DFT results

reactant complex of the gas-phase ligand exchange Rh(EtCp)(chd) + Al(CH3)3 → Rh(CH3)(chd) + Al(EtCp)(CH3)2, singlet; chd: 1,3-cyclohexadiene
functional: ωB97X-D3(BJ)
entropy relative to the separated reactants at 298 K and 1 bar: -193.8 J/(mol K)
Hirshfeld charge of the first reactant fragment: 0.23 e

product complex of the gas-phase protolysis Sc(Me-amd)Cp2 + HCOOH → Sc(HCOO)Cp2 + HMe-amd, singlet; HMe-amd: N,N'-dimethylacetamidine, Me-amd: N,N'-dimethylacetamidinate
functional: ωB97X-D3(BJ)
entropy relative to the separated reactants at 298 K and 1 bar: -187.3 J/(mol K)
Hirshfeld charge of the first reactant fragment: 0.26 e

RC of the gas-phase abstraction step H + Al(N(CH3)2)3 → H2 + Al(CH3NCH2)(N(CH3)2)2, spin doublet
functional: ωB97X-D3(BJ)
entropy relative to the separated reactants at 298 K and 1 bar: -94.2 J/(mol K)
Al–H bond length (additional bond between the reactants): 1.60 angstrom
Mayer bond order for the additional inter-reactant Al-H bond: 0.97
Hirshfeld charge of the first reactant fragment: 0.19 e
summed atomic spin populations Σρ_spin of the reactant 1 fragment: 1.00

product complex of the gas-phase abstraction Pt(MeCp)(CH3)3 + O → Pt(MeCp)(CH2)(CH3)2 + OH, spin triplet
functional: ωB97X-D3(BJ)
entropy relative to the separated reactants at 298 K and 1 bar: -107.8 J/(mol K)
Hirshfeld charge of the first reactant fragment: 0.20 e
summed atomic spin populations Σρ_spin of the reactant 1 fragment: 1.02

product complex of the gas-phase reaction CoCp2 + Si(NH2)4 → Co(NH2)Cp + Si(NH2)3(cyclo[CHCHCHCHCH]), doublet; second reactant: a molecular model of an amino group; surface modeled: silicon nitride
functional: ωB97X-D3(BJ)
entropy relative to the separated reactants at 298 K and 1 bar: -174.3 J/(mol K)
Co–N bond length (additional bond between the reactants): 1.94 angstrom
Mayer bond order for the additional inter-reactant Co-N bond: 0.62
Hirshfeld charge of the first reactant fragment: -0.13 e
summed atomic spin populations Σρ_spin of the reactant 1 fragment: 0.99

entrance-channel complex of the gas-phase WO(CH3)F3 + Al(CH3)3 → WO(CH3)2F2 + Al(CH3)2F exchange reaction, spin multiplicity 1
functional: ωB97X-D3(BJ)
entropy relative to the separated reactants at 298 K and 1 bar: -177.4 J/(mol K)
O–Al bond length (additional bond between the reactants): 2.06 angstrom
Mayer bond order for the additional inter-reactant O-Al bond: 0.35
Hirshfeld charge of the first reactant fragment: 0.20 e

entrance-channel complex of the gas-phase Ta(CH3)2Br3 + Al(CH3)3 → Ta(CH3)3Br2 + Al(CH3)2Br exchange reaction, spin multiplicity 1
functional: ωB97X-D3(BJ)
entropy relative to the separated reactants at 298 K and 1 bar: -165.0 J/(mol K)
Hirshfeld charge of the first reactant fragment: 0.24 e

reactant complex of the gas-phase abstraction Rh(MeCp)(chd) + CH3 → Rh(cyclo[CH2CHCHCHCHCH])(MeCp) + CH4, doublet; chd: 1,3-cyclohexadiene
functional: ωB97X-D3(BJ)
entropy relative to the separated reactants at 298 K and 1 bar: -133.0 J/(mol K)
Rh–C bond length (additional bond between the reactants): 2.05 angstrom
Mayer bond order for the additional inter-reactant Rh-C bond: 0.99
Hirshfeld charge of the first reactant fragment: 0.21 e
summed atomic spin populations Σρ_spin of the reactant 1 fragment: 0.95

the reactant complex of the gas-phase protolysis Ru(NH2)2F3 + NH3 → Ru(NH2)3F2 + HF, doublet
functional: ωB97X-D3(BJ)
entropy relative to the separated reactants at 298 K and 1 bar: -136.7 J/(mol K)
Hirshfeld charge of the first reactant fragment: -0.23 e
summed atomic spin populations Σρ_spin of the reactant 1 fragment: 1.00

entrance-channel complex of the protolysis MoBr4(g) + CH3CH(CH3)OH(g) → Mo(CH3CH(CH3)O)Br3(g) + HBr(g), spin triplet
functional: ωB97X-D3(BJ)
entropy relative to the separated reactants at 298 K and 1 bar: -165.4 J/(mol K)
Hirshfeld charge of the first reactant fragment: -0.18 e
summed atomic spin populations Σρ_spin of the reactant 1 fragment: 1.96

gas-phase adduct of SiHCl2OH with H2O preceding protonolysis to SiHCl(OH)2 and HCl, spin multiplicity 1
functional: ωB97X-D3(BJ)
entropy relative to the separated reactants at 298 K and 1 bar: -125.3 J/(mol K)
Hirshfeld charge of the first reactant fragment: -0.10 e

reactant complex of the gas-phase ligand exchange Pt(CH3)3Cp + AlCl3 → Pt(CH3)3Cl + AlCpCl2, spin multiplicity 1
functional: ωB97X-D3(BJ)
entropy relative to the separated reactants at 298 K and 1 bar: -178.4 J/(mol K)
Hirshfeld charge of the first reactant fragment: 0.35 e

post-reaction complex of the gas-phase protolysis PtF6 + (CH3)3CNH2 → Pt((CH3)3CNH)F5 + HF, spin triplet
functional: ωB97X-D3(BJ)
entropy relative to the separated reactants at 298 K and 1 bar: -134.1 J/(mol K)
Hirshfeld charge of the first reactant fragment: -0.48 e
summed atomic spin populations Σρ_spin of the reactant 1 fragment: 1.06

reactant complex of the gas-phase ligand exchange InF3 + Si(CH3)3(N(CH3)2) → In(N(CH3)2)F2 + SiF(CH3)3, spin multiplicity 1
functional: ωB97X-D3(BJ)
entropy relative to the separated reactants at 298 K and 1 bar: -182.6 J/(mol K)
Hirshfeld charge of the first reactant fragment: -0.37 e

product complex of the gas-phase protolysis Ir(EtCp)(CO)2 + HCl → IrCl(CO)2 + EtCpH, singlet; EtCpH: 1-ethylcyclopentadiene
functional: ωB97X-D3(BJ)
entropy relative to the separated reactants at 298 K and 1 bar: -140.0 J/(mol K)
Hirshfeld charge of the first reactant fragment: 0.24 e

gas-phase adduct of SiHCl(OH)2 with H2O preceding protonolysis to SiH(OH)3 and HCl, spin multiplicity 1
functional: ωB97X-D3(BJ)
entropy relative to the separated reactants at 298 K and 1 bar: -135.2 J/(mol K)
Hirshfeld charge of the first reactant fragment: -0.05 e